DFT results

* alarsite (AlAsO4): DD-r²SCANH with spin-orbit coupling calculated band gap 8.83 eV